* bare (010) surface of NiSi (space group Pnma, b < a and b < c), surface Si atom (bonded to 4 Ni and Si, and to S of the adsorbate; 0.1 Å above the adsorbate-free surface's top heavy atom; one of 2 alike) beside intact adsorbed SF4, surface coverage 0.89 nm⁻²: r2SCAN+rVV10 (remark: the thin slab distorts; the surface is metastable, as it has a lower form; at best metastable, as a reacted form is lower) Si-Ni bond length (min) 2.28 angstrom, longest Si–Ni bond length 2.39 angstrom, length of the Si–Si bond 2.48 angstrom, silicon–sulfur bond distance to the adsorbate 2.48 angstrom